Simulation summary

- amorphous Al2O3 with 7.2 OH groups/nm², C atom (in C12H31MoN4; bonded to 3 H and C; one of 6 alike) of reacted Mo(NtBu)2(NMe2)2 (turned into C12H31MoN4 (with H from the slab, on O)), coverage 0.45 per nm²: PBEsol ΔSCF on r2SCAN+rVV10 geometries (remark: not checked against measurements; one small patch, and a learned potential made the glass; the surface is metastable, as it has a lower form; other products may be lower) core-level C 1s binding-energy shift (relative to C bonded to 3 H and C in gaseous Mo(NtBu)2(NMe2)2) 0.46 eV
- monoclinic HfO2 with a fluorinated (001) face carrying bridging fluorine at an areal density of 7.6 nm⁻², C atom (in C4F5; bonded to 2 F and C; one of 2 alike) of reacted hexafluorobutadiene (split into C4F5 (on Hf and O) and F (on Hf)), coverage 0.95 per nm²: PBEsol ΔSCF on r2SCAN+rVV10 geometries (remark: not checked against measurements; one of several forms of this termination; the surface is metastable, as it has a lower form; other products may be lower) ΔEB(C 1s) relative to C coordinated by 2 F and one C in C4F6 gas -0.94 eV
- bare MgO(100) surface, C atom (bonded to 2 H, C and Ga; one of 3 alike) of intact adsorbed GaEt3, coverage 0.71 per nm²: HSE06 ΔSCF on r2SCAN+rVV10 geometries (remark: not checked against measurements) C 1s core-level shift vs. C bonded to 2 H, C and Ga in gas-phase GaEt3 -1.53 eV
- α-cristobalite SiO2(101) surface with 2.4 OSi(CH3)3 and 2.4 OH groups per nm², C atom (in a molecule with no bond to the surface; bonded to H and 2 N; C-N 1.32 to 1.34 Å) of intact adsorbed 1,2,4-triazole, coverage 0.61 per nm²: r2SCAN ΔSCF on r2SCAN+rVV10 geometries (remark: not checked against measurements; one of several forms of this termination) core-level C 1s binding-energy shift (relative to C bonded to H and 2 N in gaseous triazole, 1.32 and 1.34 Å from its heavy neighbours) -1.05 eV, initial-state part of the C 1s shift (relative to C bonded to H and 2 N in gaseous triazole, 1.32 and 1.34 Å from its heavy neighbours) -0.07 eV, final-state (screening) part of the C 1s shift (relative to C bonded to H and 2 N in gaseous triazole, 1.32 and 1.34 Å from its heavy neighbours) -0.98 eV